Simulation summary

wurtzite gallium nitride, Mn–Li defect pair (Mn$_{\mathrm{Ga}}$–Li$_{\mathrm{i}}$), charge +1, spin 2, about C1 symmetry, nucleus: Ga with 4 N at 1.88 to 2.00 Å and 1 Li at 2.33 Å, 3.39 Å from the atom with the most spin
functional: DD-PBE0 on HSE06 geometries
⁶⁹Ga quadrupole coupling constant: -25.0 MHz
local spin population from Voronoi analysis: 0.014 electrons